Simulation summary

1. WMoS$_4$ (P-6m2), ε$_{biax}$ = -2% in the (0001) plane: PBE+D3(BJ) length of lattice vector a 3.088 Å, c-axis length 12.18 Å, density 6.735 g cm⁻³, nearest-neighbor distance averaged over all atoms 2.391 Å, minimum first-shell coordination distance d$_{min}$ of W 2.395 Å, longest W–neighbour distance in the first coordination sphere 2.395 Å
2. WMoS$_2$Se$_2$ (P-6m2), -3.6% (0001) biaxial strain, out-of-plane dimension fixed: GFN1-xTB (tight binding) (remark: doubtful: it relaxed to a cell whose proportions differ from the given one's by over 8%) lowest ω$_{opt}$(Γ) (< 0 if imaginary) 26.77 cm⁻¹
3. BiSbSe$_3$, free-standing 2D crystal, in-plane ε$_{xx}$ = ε$_{yy}$ = +1%: PET-MAD-S 1.6 (machine-learned potential) (remark: without LO-TO splitting) highest phonon wavenumber at q = 0 (without LO–TO splitting) 196 cm⁻¹
4. Ga3B2P3Sb2 (R3m): DFT-PBE length of lattice vector a 3.814 Å, c-axis length 47.67 Å, density 4.706 g cm⁻³, nearest-neighbor distance averaged over all atoms 2.270 Å, minimum first-shell coordination distance d$_{min}$ of Sb 2.293 Å, longest Sb–neighbour distance in the first coordination sphere 2.665 Å
5. Na$_2$CO$_3$ (C2/m), ε$_{biax}$ = +1.2% in the (100) plane: DFT-PBE energy difference ΔE with respect to the unstrained lattice 0.745 meV atom⁻¹, mean in-plane normal stress in the tension-positive convention 1.071 GPa
6. NiCoO$_2$ (R-3m): PET-OMat-S (machine-learned potential) volume per atom 10 Å3/atom
7. MnCoSb$_2$As$_2$ (Pm), under an applied pressure of 8 GPa: DFT-PBE length of lattice vector a 5.486 Å, unit cell dimension b 3.020 Å, c-axis length 6.168 Å, density 8.243 g cm⁻³, nearest-neighbor distance averaged over all atoms 2.406 Å, minimum first-shell coordination distance d$_{min}$ of Mn 2.361 Å
8. SrV$_2$AgO$_6$ (Cmmm): PBE+U highest spin magnetic moment among all atomic sites 0.730 μB